DFT results

Within a photodiode's simulation (drift-diffusion, with HSE06's gap and AMSET on r²SCAN's bands), magnesium telluride (F-43m, No. 216) (wavelength: 266, thickness: 2000, diameter: 80, bias: 5, gap: HSE06, bands: semilocal) is found to have a photodiode quantum efficiency (QE) at 266 nm of 100 %.